Calculated properties

monoclinic RbKO2 (space group C2/c, No. 15) by PBEsol => bulk modulus B 33 GPa
rhombohedral InAl3P3Sb (space group R3m, No. 160) by PET-OMAD-S (machine-learned potential) => bulk modulus B 68 GPa